Calculated properties

Q: What does HSE06 on r2SCAN geometries give for an In atom (bonded to 4 O and 1 H; to 5 O without the defect; 2.21 Å from the defect) at an O vacancy holding one H (charge -1; as H on metal; the missing O was bonded to 2 In and 1 Ga; nearest metals Ga at 1.6 Å, In at 2.3 Å, Ga at 3.3 Å, In at 3.6 Å and In at 3.7 Å) in amorphous InGaZnO4 of low density (4.75 g/cm³) (remark: such values missed their lab check, which had only other elements; a learned potential made the glass; metals trap two of the electrons, and in HSE06 such forms are almost never as stable as charge +1)?
A: The ¹¹⁵In NMR quadrupolar coupling parameter C_Q is -268 MHz.